formula	space group	theory	result
LiFeN	Pnma, No. 62	r²SCAN	average net Bader charge per Li atom 0.87 e; average net Bader charge per Fe atom 0.82 e; average net Bader charge per N atom -1.69 e
Ba2SrSi6O12N2	P-3, No. 147	r²SCAN	ab-plane effective electron mass 0.51 mₑ; effective mass of electrons along the crystallographic c axis 0.49 mₑ